Relaxed structures from a DFT study of a neutral Al atom on Si's site in clean Si(001)-2×1, with its top layer of Ge

They can include metastable forms and reference structures, such as a clean host or a free molecule. Learned potentials proposed many of the starting structures, and made any amorphous part.

A slab (AlGe16H32Si207, net moment 1 μB), relaxed in r2SCAN+rVV10 with the first 64 atoms held:
256
Lattice="15.3748 0 0 0 15.3748 0 0 0 32.5" pbc="T T F"
H 1.133 1.922 6
H 2.711 1.922 6
H 4.977 1.922 6
H 6.554 1.922 6
H 8.82 1.922 6
H 10.398 1.922 6
H 12.664 1.922 6
H 14.242 1.922 6
H 1.133 5.766 6
H 2.711 5.766 6
H 4.977 5.766 6
H 6.554 5.766 6
H 8.82 5.766 6
H 10.398 5.766 6
H 12.664 5.766 6
H 14.242 5.766 6
H 1.133 9.609 6
H 2.711 9.609 6
H 4.977 9.609 6
H 6.554 9.609 6
H 8.82 9.609 6
H 10.398 9.609 6
H 12.664 9.609 6
H 14.242 9.609 6
H 1.133 13.453 6
H 2.711 13.453 6
H 4.977 13.453 6
H 6.554 13.453 6
H 8.82 13.453 6
H 10.398 13.453 6
H 12.664 13.453 6
H 14.242 13.453 6
Si 0 1.922 6.968
Si 3.844 1.922 6.968
Si 7.687 1.922 6.968
Si 11.531 1.922 6.968
Si 0 5.766 6.968
Si 3.844 5.766 6.968
Si 7.687 5.766 6.968
Si 11.531 5.766 6.968
Si 0 9.609 6.968
Si 3.844 9.609 6.968
Si 7.687 9.609 6.968
Si 11.531 9.609 6.968
Si 0 13.453 6.968
Si 3.844 13.453 6.968
Si 7.687 13.453 6.968
Si 11.531 13.453 6.968
Si 0 0 8.327
Si 3.844 0 8.327
Si 7.687 0 8.327
Si 11.531 0 8.327
Si 0 3.844 8.327
Si 3.844 3.844 8.327
Si 7.687 3.844 8.327
Si 11.531 3.844 8.327
Si 0 7.687 8.327
Si 3.844 7.687 8.327
Si 7.687 7.687 8.327
Si 11.531 7.687 8.327
Si 0 11.531 8.327
Si 3.844 11.531 8.327
Si 7.687 11.531 8.327
Si 11.531 11.531 8.327
Si 1.922 -0.001 9.683
Si 5.766 0 9.687
Si 9.609 0 9.682
Si 13.453 0.001 9.687
Si 1.922 3.844 9.682
Si 5.766 3.844 9.687
Si 9.609 3.844 9.681
Si 13.453 3.844 9.687
Si 1.922 7.687 9.681
Si 5.766 7.687 9.686
Si 9.609 7.687 9.681
Si 13.453 7.687 9.687
Si 1.922 11.531 9.682
Si 5.766 11.531 9.687
Si 9.609 11.531 9.681
Si 13.452 11.531 9.687
Si 1.923 1.922 11.038
Si 5.767 1.923 11.047
Si 9.609 1.922 11.038
Si 13.453 1.922 11.048
Si 1.922 5.766 11.038
Si 5.766 5.766 11.048
Si 9.609 5.766 11.037
Si 13.452 5.766 11.048
Si 1.923 9.609 11.037
Si 5.767 9.608 11.047
Si 9.609 9.608 11.037
Si 13.452 9.609 11.047
Si 1.922 13.452 11.04
Si 5.766 13.453 11.048
Si 9.608 13.453 11.037
Si 13.451 13.453 11.047
Si 0.006 1.923 12.401
Si 3.84 1.924 12.401
Si 7.694 1.922 12.402
Si 11.525 1.923 12.402
Si 0.005 5.767 12.401
Si 3.839 5.766 12.401
Si 7.694 5.766 12.402
Si 11.524 5.766 12.402
Si 0.006 9.607 12.399
Si 3.84 9.608 12.4
Si 7.694 9.607 12.401
Si 11.524 9.608 12.401
Si 0.002 13.451 12.401
Si 3.84 13.454 12.403
Si 7.694 13.452 12.402
Si 11.523 13.453 12.402
Si 0.007 -0.001 13.758
Si 3.836 0.003 13.761
Si 7.695 0 13.761
Si 11.517 0.001 13.76
Si 0.011 3.845 13.76
Si 3.84 3.845 13.761
Si 7.701 3.844 13.761
Si 11.524 3.845 13.762
Si 0.005 7.688 13.761
Si 3.834 7.687 13.762
Si 7.694 7.687 13.762
Si 11.516 7.687 13.762
Si 0.007 11.528 13.758
Si 3.84 11.529 13.759
Si 7.7 11.528 13.76
Si 11.521 11.53 13.76
Si 1.921 0.001 15.135
Si 5.766 0.003 15.104
Si 9.605 0.002 15.141
Si 13.449 0.001 15.095
Si 1.926 3.847 15.136
Si 5.772 3.846 15.101
Si 9.613 3.846 15.142
Si 13.456 3.846 15.101
Si 1.919 7.689 15.137
Si 5.764 7.686 15.104
Si 9.604 7.686 15.143
Si 13.447 7.688 15.1
Si 1.924 11.532 15.129
Si 5.772 11.526 15.101
Si 9.611 11.527 15.141
Si 13.451 11.523 15.101
Si 13.451 1.922 16.448
Si 5.769 13.45 16.447
Si 13.459 13.451 16.441
Si 1.921 1.923 16.499
Si 5.773 1.927 16.456
Si 9.61 1.925 16.509
Si 1.923 5.768 16.505
Si 5.77 5.764 16.457
Si 9.609 5.766 16.513
Si 13.451 5.769 16.453
Si 1.916 9.615 16.496
Si 5.767 9.606 16.459
Si 9.603 9.606 16.513
Si 13.437 9.603 16.461
Si 1.931 13.451 16.497
Si 9.61 13.451 16.503
Si 3.87 1.921 17.829
Si 7.665 1.934 17.85
Si 11.561 1.926 17.839
Si 15.345 1.925 17.83
Si 3.873 5.771 17.838
Si 11.56 5.769 17.844
Si 15.346 5.768 17.835
Si 3.863 9.619 17.828
Si 15.341 9.613 17.829
Si 3.879 13.447 17.835
Si 7.66 13.447 17.836
Si 11.567 13.45 17.823
Si 15.356 13.452 17.823
Si 7.661 5.765 17.85
Si 7.659 9.602 17.854
Si 11.542 9.593 17.859
Si 3.866 3.841 19.187
Si 11.558 3.85 19.201
Si 15.304 3.844 19.191
Si 7.638 3.853 19.225
Si 3.889 7.704 19.184
Si 7.651 7.678 19.222
Si 11.559 7.668 19.236
Si 15.335 7.695 19.187
Si 3.883 11.53 19.203
Si 7.628 11.53 19.205
Si 11.563 11.536 19.19
Si 15.323 11.536 19.185
Si 3.91 15.373 19.185
Si 7.664 15.372 19.187
Si 11.609 15.369 19.181
Si 15.361 15.372 19.179
Si 9.643 15.357 20.439
Si 1.893 3.839 20.451
Si 9.607 3.866 20.499
Si 9.596 7.642 20.534
Si 1.927 7.692 20.454
Si 1.907 11.53 20.46
Si 9.598 11.526 20.461
Si 1.952 15.372 20.455
Si 5.731 3.855 20.639
Si 13.429 3.852 20.649
Si 5.757 7.708 20.636
Si 13.471 7.694 20.644
Si 13.443 11.54 20.626
Si 5.791 15.372 20.629
Si 13.495 15.37 20.624
Si 5.754 11.525 20.664
Si 1.935 1.919 21.794
Si 9.689 1.904 21.766
Si 1.858 5.764 21.782
Si 1.934 9.609 21.802
Si 9.629 9.615 21.808
Si 1.932 13.452 21.798
Si 9.623 13.452 21.802
Si 5.749 1.923 22.012
Si 13.482 1.909 22.014
Si 9.611 5.719 21.951
Si 5.638 5.786 21.998
Si 13.45 5.782 22.045
Si 13.476 9.629 22.018
Si 5.772 13.463 22.038
Si 13.472 13.455 22.021
Si 5.797 9.606 22.07
Si 7.788 1.915 23.216
Si 3.769 1.797 23.31
Si 11.499 1.789 23.276
Si 0.091 2.045 23.291
Si 0.053 5.636 23.305
Si 3.678 5.91 23.268
Si 3.777 9.479 23.31
Si 11.494 9.512 23.292
Si 0.089 9.743 23.297
Si 7.822 9.765 23.334
Si 0.089 13.323 23.299
Si 7.772 13.331 23.309
Si 3.773 13.584 23.305
Si 11.478 13.575 23.289
Si 11.491 5.9 23.351
Al 7.516 5.883 23.505
Ge 0.946 -0.001 24.112
Ge 2.885 3.848 24.105
Ge 0.924 7.687 24.114
Ge 2.913 11.531 24.115
Ge 10.607 11.544 24.117
Ge 8.741 15.325 24.114
Ge 8.639 3.892 24.192
Ge 8.773 7.803 24.249
Ge 11.06 3.815 24.453
Ge 3.323 0 24.917
Ge 11.109 0 24.905
Ge 0.51 3.837 24.909
Ge 3.299 7.682 24.912
Ge 11.161 7.748 24.933
Ge 0.534 11.533 24.913
Ge 8.232 11.568 24.93

A slab (AlGe16H32Si207, net moment 1 μB), relaxed in r2SCAN+rVV10 with the first 64 atoms held:
256
Lattice="15.3748 0 0 0 15.3748 0 0 0 32.5" pbc="T T F"
H 1.133 1.922 6
H 2.711 1.922 6
H 4.977 1.922 6
H 6.554 1.922 6
H 8.82 1.922 6
H 10.398 1.922 6
H 12.664 1.922 6
H 14.242 1.922 6
H 1.133 5.766 6
H 2.711 5.766 6
H 4.977 5.766 6
H 6.554 5.766 6
H 8.82 5.766 6
H 10.398 5.766 6
H 12.664 5.766 6
H 14.242 5.766 6
H 1.133 9.609 6
H 2.711 9.609 6
H 4.977 9.609 6
H 6.554 9.609 6
H 8.82 9.609 6
H 10.398 9.609 6
H 12.664 9.609 6
H 14.242 9.609 6
H 1.133 13.453 6
H 2.711 13.453 6
H 4.977 13.453 6
H 6.554 13.453 6
H 8.82 13.453 6
H 10.398 13.453 6
H 12.664 13.453 6
H 14.242 13.453 6
Si 0 1.922 6.968
Si 3.844 1.922 6.968
Si 7.687 1.922 6.968
Si 11.531 1.922 6.968
Si 0 5.766 6.968
Si 3.844 5.766 6.968
Si 7.687 5.766 6.968
Si 11.531 5.766 6.968
Si 0 9.609 6.968
Si 3.844 9.609 6.968
Si 7.687 9.609 6.968
Si 11.531 9.609 6.968
Si 0 13.453 6.968
Si 3.844 13.453 6.968
Si 7.687 13.453 6.968
Si 11.531 13.453 6.968
Si 0 0 8.327
Si 3.844 0 8.327
Si 7.687 0 8.327
Si 11.531 0 8.327
Si 0 3.844 8.327
Si 3.844 3.844 8.327
Si 7.687 3.844 8.327
Si 11.531 3.844 8.327
Si 0 7.687 8.327
Si 3.844 7.687 8.327
Si 7.687 7.687 8.327
Si 11.531 7.687 8.327
Si 0 11.531 8.327
Si 3.844 11.531 8.327
Si 7.687 11.531 8.327
Si 11.531 11.531 8.327
Si 1.922 0 9.682
Si 5.766 0 9.687
Si 9.609 0 9.682
Si 13.453 0.001 9.687
Si 1.922 3.844 9.682
Si 5.765 3.844 9.687
Si 9.609 3.844 9.682
Si 13.453 3.844 9.687
Si 1.922 7.687 9.682
Si 5.766 7.687 9.687
Si 9.609 7.688 9.682
Si 13.453 7.688 9.687
Si 1.922 11.531 9.682
Si 5.765 11.531 9.687
Si 9.609 11.531 9.682
Si 13.453 11.53 9.687
Si 1.922 1.922 11.038
Si 5.766 1.922 11.047
Si 9.61 1.922 11.038
Si 13.453 1.922 11.048
Si 1.922 5.766 11.038
Si 5.766 5.766 11.047
Si 9.61 5.766 11.038
Si 13.453 5.766 11.048
Si 1.922 9.609 11.038
Si 5.766 9.609 11.046
Si 9.61 9.609 11.038
Si 13.453 9.609 11.048
Si 1.922 13.453 11.039
Si 5.766 13.453 11.047
Si 9.61 13.453 11.039
Si 13.453 13.453 11.045
Si 0.006 1.923 12.402
Si 3.839 1.923 12.401
Si 7.693 1.923 12.4
Si 11.525 1.924 12.402
Si 0.006 5.766 12.402
Si 3.838 5.766 12.401
Si 7.693 5.766 12.401
Si 11.526 5.767 12.402
Si 0.006 9.609 12.402
Si 3.839 9.609 12.4
Si 7.693 9.609 12.4
Si 11.525 9.61 12.402
Si 0.004 13.453 12.4
Si 3.839 13.454 12.402
Si 7.692 13.453 12.402
Si 11.528 13.454 12.4
Si 0.004 -0.001 13.759
Si 3.833 0.001 13.76
Si 7.693 0.001 13.76
Si 11.521 0 13.759
Si 0.013 3.844 13.761
Si 3.839 3.844 13.761
Si 7.7 3.844 13.76
Si 11.526 3.846 13.762
Si 0.006 7.687 13.762
Si 3.832 7.688 13.76
Si 7.694 7.687 13.76
Si 11.52 7.688 13.761
Si 0.012 11.532 13.759
Si 3.839 11.531 13.76
Si 7.699 11.53 13.76
Si 11.528 11.533 13.759
Si 1.918 -0.001 15.133
Si 5.762 0.003 15.102
Si 9.606 -0.001 15.134
Si 13.449 0.005 15.102
Si 1.927 3.846 15.138
Si 5.77 3.845 15.101
Si 9.613 3.846 15.138
Si 13.458 3.846 15.102
Si 1.92 7.688 15.138
Si 5.762 7.687 15.101
Si 9.605 7.688 15.138
Si 13.449 7.688 15.102
Si 1.926 11.534 15.135
Si 5.77 11.53 15.102
Si 9.614 11.535 15.134
Si 13.458 11.529 15.102
Si 13.454 13.455 16.446
Si 1.918 1.919 16.498
Si 5.766 1.925 16.457
Si 9.613 1.919 16.499
Si 13.452 1.928 16.457
Si 1.926 5.767 16.507
Si 5.767 5.766 16.455
Si 9.607 5.767 16.507
Si 13.453 5.767 16.453
Si 1.92 9.614 16.5
Si 5.767 9.606 16.458
Si 9.615 9.614 16.499
Si 13.456 9.607 16.456
Si 1.928 13.454 16.504
Si 5.767 13.453 16.453
Si 9.605 13.454 16.505
Si 3.861 1.92 17.83
Si 7.669 1.926 17.833
Si 11.555 1.927 17.84
Si 15.349 1.931 17.839
Si 3.874 5.767 17.841
Si 7.659 5.768 17.842
Si 11.557 5.766 17.837
Si 15.35 5.77 17.836
Si 3.865 9.61 17.834
Si 7.67 9.616 17.831
Si 11.559 9.606 17.838
Si 15.353 9.61 17.841
Si 3.878 13.456 17.843
Si 7.655 13.455 17.844
Si 11.557 13.457 17.828
Si 15.35 13.454 17.827
Si 3.912 0.006 19.207
Si 7.658 0.007 19.201
Si 11.591 0 19.19
Si 15.352 0 19.184
Si 3.868 3.836 19.197
Si 7.622 3.84 19.202
Si 11.544 3.849 19.202
Si 15.316 3.855 19.2
Si 3.912 7.691 19.204
Si 7.667 7.696 19.197
Si 11.592 7.683 19.2
Si 15.364 7.686 19.202
Si 3.876 11.528 19.202
Si 7.622 11.528 19.208
Si 11.557 11.536 19.184
Si 15.317 11.538 19.19
Si 1.941 0.002 20.46
Si 9.63 0.006 20.461
Si 1.902 3.863 20.475
Si 9.578 3.865 20.485
Si 1.955 7.672 20.486
Si 9.633 7.677 20.475
Si 1.904 11.533 20.462
Si 9.594 11.535 20.459
Si 5.737 3.833 20.62
Si 13.425 3.849 20.634
Si 5.797 7.716 20.62
Si 13.483 7.69 20.634
Si 13.429 11.542 20.626
Si 13.48 15.371 20.626
Si 5.792 0.014 20.66
Si 5.741 11.528 20.661
Si 1.917 1.927 21.79
Si 9.612 1.926 21.802
Si 1.924 9.611 21.801
Si 9.617 9.611 21.793
Si 1.924 13.455 21.804
Si 9.611 13.457 21.8
Si 1.907 5.762 21.866
Si 9.623 5.776 21.863
Si 13.454 1.916 22.006
Si 13.454 5.77 22.027
Si 13.456 9.623 22.006
Si 13.455 13.457 22.026
Si 5.766 1.944 22.064
Si 5.768 9.596 22.068
Si 5.768 13.458 22.053
Al 5.764 5.768 22.152
Si 11.467 1.807 23.277
Si 3.739 1.857 23.301
Si 0.064 2.032 23.281
Si 7.782 2.068 23.322
Si 0.035 5.614 23.322
Si 11.495 5.923 23.319
Si 3.749 9.487 23.324
Si 11.472 9.504 23.283
Si 0.069 9.728 23.276
Si 7.795 9.699 23.307
Si 0.073 13.312 23.302
Si 7.772 13.315 23.306
Si 3.766 13.615 23.31
Si 11.46 13.598 23.299
Si 7.828 5.622 23.427
Si 3.703 5.946 23.431
Ge 10.664 3.859 24.141
Ge 0.87 7.677 24.143
Ge 10.601 11.547 24.111
Ge 2.884 11.558 24.109
Ge 0.934 15.365 24.11
Ge 8.653 15.373 24.107
Ge 2.801 3.885 24.17
Ge 8.735 7.672 24.179
Ge 3.307 0.043 24.919
Ge 11.027 0.023 24.908
Ge 0.421 3.805 24.93
Ge 11.117 7.733 24.931
Ge 0.509 11.514 24.908
Ge 8.228 11.513 24.921
Ge 8.331 3.806 24.996
Ge 3.199 7.75 25.005

A slab (AlGe16H32Si207, net moment 1 μB), relaxed in r2SCAN+rVV10 with the first 64 atoms held:
256
Lattice="15.3748 0 0 0 15.3748 0 0 0 32.5" pbc="T T F"
H 1.133 1.922 6
H 2.711 1.922 6
H 4.977 1.922 6
H 6.554 1.922 6
H 8.82 1.922 6
H 10.398 1.922 6
H 12.664 1.922 6
H 14.242 1.922 6
H 1.133 5.766 6
H 2.711 5.766 6
H 4.977 5.766 6
H 6.554 5.766 6
H 8.82 5.766 6
H 10.398 5.766 6
H 12.664 5.766 6
H 14.242 5.766 6
H 1.133 9.609 6
H 2.711 9.609 6
H 4.977 9.609 6
H 6.554 9.609 6
H 8.82 9.609 6
H 10.398 9.609 6
H 12.664 9.609 6
H 14.242 9.609 6
H 1.133 13.453 6
H 2.711 13.453 6
H 4.977 13.453 6
H 6.554 13.453 6
H 8.82 13.453 6
H 10.398 13.453 6
H 12.664 13.453 6
H 14.242 13.453 6
Si 0 1.922 6.968
Si 3.844 1.922 6.968
Si 7.687 1.922 6.968
Si 11.531 1.922 6.968
Si 0 5.766 6.968
Si 3.844 5.766 6.968
Si 7.687 5.766 6.968
Si 11.531 5.766 6.968
Si 0 9.609 6.968
Si 3.844 9.609 6.968
Si 7.687 9.609 6.968
Si 11.531 9.609 6.968
Si 0 13.453 6.968
Si 3.844 13.453 6.968
Si 7.687 13.453 6.968
Si 11.531 13.453 6.968
Si 0 0 8.327
Si 3.844 0 8.327
Si 7.687 0 8.327
Si 11.531 0 8.327
Si 0 3.844 8.327
Si 3.844 3.844 8.327
Si 7.687 3.844 8.327
Si 11.531 3.844 8.327
Si 0 7.687 8.327
Si 3.844 7.687 8.327
Si 7.687 7.687 8.327
Si 11.531 7.687 8.327
Si 0 11.531 8.327
Si 3.844 11.531 8.327
Si 7.687 11.531 8.327
Si 11.531 11.531 8.327
Si 1.922 0 9.682
Si 5.765 0 9.687
Si 9.609 0 9.682
Si 13.453 0.001 9.686
Si 1.922 3.844 9.682
Si 5.766 3.844 9.687
Si 9.609 3.844 9.682
Si 13.453 3.844 9.687
Si 1.922 7.687 9.682
Si 5.765 7.687 9.687
Si 9.609 7.687 9.682
Si 13.453 7.688 9.687
Si 1.922 11.531 9.682
Si 5.766 11.531 9.687
Si 9.609 11.531 9.682
Si 13.453 11.53 9.686
Si 1.922 1.922 11.038
Si 5.766 1.922 11.047
Si 9.609 1.922 11.038
Si 13.453 1.922 11.048
Si 1.922 5.765 11.038
Si 5.766 5.766 11.047
Si 9.61 5.766 11.038
Si 13.453 5.766 11.047
Si 1.922 9.609 11.038
Si 5.766 9.609 11.047
Si 9.61 9.609 11.038
Si 13.453 9.609 11.048
Si 1.922 13.453 11.039
Si 5.766 13.453 11.046
Si 9.61 13.453 11.039
Si 13.453 13.453 11.044
Si 0.007 1.923 12.402
Si 3.838 1.923 12.401
Si 7.693 1.922 12.401
Si 11.525 1.923 12.401
Si 0.005 5.766 12.401
Si 3.838 5.766 12.401
Si 7.693 5.766 12.401
Si 11.526 5.766 12.401
Si 0.006 9.609 12.401
Si 3.838 9.609 12.401
Si 7.693 9.609 12.401
Si 11.525 9.609 12.402
Si 0.003 13.453 12.4
Si 3.839 13.453 12.401
Si 7.692 13.453 12.401
Si 11.528 13.454 12.4
Si 0.011 -0.001 13.759
Si 3.839 0.001 13.76
Si 7.7 0 13.76
Si 11.529 0 13.758
Si 0.006 3.845 13.761
Si 3.832 3.844 13.761
Si 7.694 3.844 13.761
Si 11.52 3.845 13.76
Si 0.012 7.688 13.76
Si 3.838 7.688 13.761
Si 7.7 7.687 13.761
Si 11.526 7.687 13.761
Si 0.003 11.532 13.758
Si 3.832 11.531 13.76
Si 7.693 11.53 13.76
Si 11.521 11.532 13.759
Si 1.925 0 15.134
Si 5.77 0.002 15.102
Si 13.458 0.005 15.102
Si 1.919 3.847 15.138
Si 5.762 3.845 15.1
Si 9.606 3.844 15.138
Si 13.449 3.846 15.102
Si 1.926 7.689 15.137
Si 5.769 7.687 15.1
Si 9.613 7.687 15.138
Si 13.458 7.688 15.102
Si 1.917 11.536 15.134
Si 5.762 11.53 15.102
Si 9.606 11.533 15.135
Si 13.449 11.529 15.102
Si 9.616 15.371 15.133
Si 13.454 13.454 16.446
Si 1.919 1.92 16.5
Si 5.767 1.925 16.456
Si 9.617 1.917 16.497
Si 13.455 1.927 16.457
Si 1.924 5.768 16.507
Si 5.766 5.766 16.455
Si 9.608 5.765 16.507
Si 13.454 5.767 16.454
Si 1.916 9.615 16.498
Si 5.766 9.606 16.456
Si 9.613 9.612 16.5
Si 13.451 9.607 16.457
Si 1.926 13.455 16.505
Si 5.766 13.453 16.454
Si 9.606 13.452 16.505
Si 3.864 1.927 17.831
Si 7.672 1.917 17.828
Si 11.559 1.927 17.84
Si 15.352 1.93 17.842
Si 3.873 5.77 17.841
Si 7.66 5.764 17.841
Si 11.558 5.765 17.838
Si 15.349 5.769 17.839
Si 3.861 9.618 17.828
Si 7.668 9.608 17.833
Si 11.555 9.605 17.843
Si 15.348 9.608 17.84
Si 11.559 13.45 17.829
Si 3.876 13.456 17.843
Si 7.656 13.453 17.843
Si 15.349 13.46 17.83
Si 3.875 0.009 19.2
Si 7.623 0.003 19.204
Si 15.315 0.003 19.192
Si 3.911 3.842 19.2
Si 7.668 3.831 19.192
Si 11.593 3.85 19.203
Si 15.364 3.853 19.205
Si 3.865 7.702 19.194
Si 7.624 7.69 19.201
Si 11.545 7.681 19.205
Si 15.315 7.686 19.203
Si 3.91 11.531 19.205
Si 7.658 11.525 19.201
Si 11.592 11.533 19.193
Si 15.35 11.539 19.186
Si 11.558 15.37 19.186
Si 1.903 0.012 20.461
Si 1.956 3.872 20.485
Si 9.632 3.853 20.476
Si 1.901 7.684 20.476
Si 9.578 7.664 20.485
Si 1.94 11.54 20.459
Si 9.63 11.525 20.463
Si 9.593 15.369 20.458
Si 5.798 3.828 20.614
Si 13.483 3.849 20.64
Si 5.735 7.717 20.614
Si 13.425 7.687 20.64
Si 13.479 11.54 20.63
Si 13.428 15.371 20.631
Si 5.742 0.01 20.658
Si 5.792 11.53 20.658
Si 1.925 1.933 21.803
Si 9.615 1.917 21.792
Si 1.918 9.619 21.796
Si 9.607 9.602 21.802
Si 9.609 13.448 21.802
Si 1.924 13.463 21.8
Si 1.915 5.783 21.863
Si 9.622 5.752 21.865
Si 13.456 1.916 22.014
Si 13.456 5.768 22.036
Si 13.451 9.621 22.014
Si 5.767 13.457 22.048
Si 13.454 13.456 22.03
Si 5.772 1.94 22.057
Al 5.77 5.767 22.14
Si 5.762 9.599 22.062
Si 0.071 1.807 23.283
Si 7.794 1.847 23.302
Si 11.467 2.035 23.286
Si 3.758 2.068 23.318
Si 11.491 5.617 23.324
Si 0.046 5.917 23.323
Si 0.064 9.5 23.288
Si 7.779 9.483 23.319
Si 3.741 9.703 23.307
Si 11.461 9.727 23.282
Si 3.764 13.316 23.306
Si 11.457 13.315 23.301
Si 0.077 13.594 23.3
Si 7.767 13.609 23.309
Si 3.713 5.627 23.426
Si 7.823 5.933 23.429
Ge 2.891 0 24.107
Ge 0.888 3.855 24.146
Ge 10.647 7.68 24.148
Ge 0.938 11.542 24.112
Ge 8.643 11.551 24.109
Ge 10.595 15.369 24.113
Ge 8.727 3.877 24.174
Ge 2.805 7.675 24.181
Ge 0.516 0.019 24.909
Ge 8.221 0.034 24.922
Ge 11.108 3.809 24.934
Ge 0.423 7.728 24.934
Ge 3.311 11.516 24.923
Ge 11.018 11.517 24.909
Ge 3.225 3.807 24.994
Ge 8.312 7.743 25.001
